Task: estimate the r2SCAN result for Ag2SbAlS4 (space group I-4) (remark: without LO-TO splitting).
Answer: highest Γ-point phonon frequency 404 cm-1

Task: estimate the PET-OMat-S (machine-learned potential) result for rhombohedral In$_2$Ir$_3$Zr$_2$ (space group R$\bar{3}$m, No. 166).
Answer: polycrystalline shear modulus in the Voigt-Reuss-Hill approximation 47.00 GPa, modulus of elasticity (Hill average) 126.8 GPa, elastic stiffness coefficient c$_{11}$ 226.3 GPa, elastic stiffness coefficient c$_{12}$ 107.1 GPa, elastic stiffness coefficient c$_{13}$ 98.17 GPa and elastic stiffness coefficient c$_{33}$ 203.2 GPa

Q: What does PET-OMat-S (machine-learned potential) give for orthorhombic Co$_3$Fe$_3$TiTa$_2$Si$_3$ (space group Imm2, No. 44)?
A: The mean atomic volume is 12.3 Å³/atom.

Task: estimate the HSEsol result for rhombohedral Bi2Se3 (space group R-3m).
Answer: theoretical direct band gap 0.739 eV
Experimentally, Bi2Se3 (R-3m) has a band gap of 0.3 eV (rhombohedral, single crystal).

Task: estimate the HSE06 result for hexagonal GaTa$_4$C$_2$P (space group P$\bar{6}$m2, No. 187).
Answer: DOS within ~0.2 eV of E$_F$ 0.274 states/eV per atom, polycrystalline shear modulus in the Voigt-Reuss-Hill approximation 143.7 GPa, modulus of elasticity (Hill average) 355.8 GPa, elastic stiffness coefficient c$_{11}$ 387.6 GPa, elastic stiffness coefficient c$_{12}$ 108.0 GPa and elastic stiffness coefficient c$_{13}$ 173.6 GPa

Task: estimate the HSE06 result for orthorhombic In$_4$PNSb$_2$ (space group Amm2, No. 38).
Answer: wavenumber of the lowest-lying optical phonon at the Brillouin zone centre (negative if imaginary) 36.95 cm-1

Q: What does PBEsol give for KLi2Sb (space group Fm-3m)?
A: The compression modulus is 27 GPa.

Q: What does rVV10 give for triclinic Si$_3$GeTe$_4$I$_4$ (space group P1, No. 1) ((010) biaxial strain, ε$_∥$ = -2.25%, ε$_⊥$ = 0) (remark: without LO-TO splitting)?
A: The highest Γ-point phonon frequency is 459 cm-1.

Q: What does r2SCAN give for MgMnCo2 (space group P4/mmm) (-1.5% biaxial strain in the (001) plane)?
A: The magnetization M is 1.00 μB/atom.

Q: What does PBEsol+DMFT give for tetragonal vanadium diantimonide (space group I4/mcm, No. 140) ((110) biaxial strain, ε = -2%)?
A: The highest long-lived on-site d-electron moment in the paramagnetic (PM) phase is 0.420 μB, the largest equal-time local magnetic moment of any d shell is 1.912 μB and the quasiparticle mass renormalisation is 1.344.

Task: estimate the HSE06 result for orthorhombic PdRa$_2$O$_3$ (space group Immm, No. 71).
Answer: theoretical E$_g$ 1.47 eV

Q: What does PET-OMat-S (machine-learned potential) give for cubic AlRu$_7$ (space group Fm$\bar{3}$m, No. 225) (remark: without LO-TO splitting)?
A: The highest Γ-point phonon frequency is 307 cm-1.

Task: estimate the PBEsol result for AgAlO2 (space group P63/mmc) (+2.25% shear strain between [11-20] and [0001]).
Answer: energy difference ΔE with respect to the unstrained lattice 0.354 meV per atom and τ 0.444 GPa

Task: estimate the PBEsol result for ZnRhIn2 (space group P4/mmm).
Answer: mean atomic volume 17.3 Å³/atom

Q: What does GFN1-xTB (tight binding) give for C (space group Fd-3m) (-0.5% uniaxial strain along [110])?
A: The energy difference ΔE with respect to the unstrained lattice is 0.525 meV per atom and the σ$_{uniaxial}$ (tensile > 0) is -6.056 GPa.

Q: What does HSE06 give for trigonal Al$_3$Cu$_4$Ir (space group P3m1, No. 156)?
A: The DOS within ~0.2 eV of E$_F$ is 0.245 states/eV per atom.